Calculated properties

Compound  Symmetry  Method  Real dielectric function ε1(633 nm)  Imaginary permittivity ε″ at 633 nm
Pd8In2Sn  C2/m  r²SCAN  -6.4  15